crystal  space group  system  observed  theory  remark  result
CoMg₂  P3̄m1  -  -  EAM (force field)  -  C44 17.76 GPa; Voigt-Reuss-Hill Poisson ratio ν_VRH 0.339; speed of sound (longitudinal, polycrystalline) 5.301 km/s; speed of sound (shear waves, polycrystal) 2.617 km/s; θD from the mean sound velocity 331.8 K
BiGa₂N₃  P3m1  on the lattice of InGa2N3  -  PET-OMat-S (machine-learned potential)  -  softest optical mode frequency at q = 0 (negative if unstable) 25.93 cm^-1
ordered Sc₀.₅Ga₀.₅N  P4̄m2  +4.5% uniaxial strain along [100]  -  PET-OMat-S (machine-learned potential)  -  mean atomic volume 13.5 Å^3/atom
niobium(V) oxide (Nb₂O₅)  Cmmm  +1.6% uniaxial strain along [100], other dimensions held  -  r²SCAN  doubtful: it includes the strain energy of another functional's geometry  E_strain -6.386 meV atom⁻¹
MgZnFe2F10  C2  -  -  SevenNet-0 (machine-learned potential)  not the ground state  mean atomic volume 13.0 Å^3/atom
ordered Nb₀.₅Ta₀.₅C  P4/mmm  -  -  r²SCAN  -  bulk modulus K 325 GPa
indium tantalate (InTaO₄)  Cmmm  on the lattice of InVO4  -  GGA-PBEsol  -  conduction-band effective mass 0.73 m₀
Pb₇S₄Se₃  R3̄m  R-3m order with 29% unlike pairs  -  GGA-PBE  -  mean atomic volume 28.3 Å^3/atom
tungsten (W)  Im3̄m  -  shear modulus = 150 GPa, Young's modulus = 400 GPa (bcc), C11 = 512.6 GPa (single crystal, 293 K, ultrasonic), C12 = 198 GPa (cubic, single crystal, 293 K)  DFT-LDA  -  density of states within about 0.2 eV of the Fermi energy 0.469 states/eV per atom; ⟨vF⟩ 8.388 10⁵ m/s; Hill-averaged shear modulus GH 158.1 GPa; modulus of elasticity (Hill average) 410.3 GPa; C11 562.6 GPa; C12 224.3 GPa
ordered Ge₀.₅Si₀.₅O₂  Cmmm  -2.4% uniaxial strain along [001]  -  GGA-PBEsol  -  εs 12.4
WSnS₄  Pmn2₁  -  -  rev-vdW-DF2  -  mean atomic volume 21.5 Å^3/atom
NaSb  Fm3̄m  -  NaSb (monoclinic, P21/c): formation enthalpy = -15.8 kcal/mol (298 K)  PET-OMat-S (machine-learned potential)  -  formation energy from the elements 0.24 eV per atom